Simulation summary

Cs2Li2OIBr [I4mm] was studied in DSH, where its calculated smallest valence-to-conduction band gap at the same k-point equals 4.728 eV.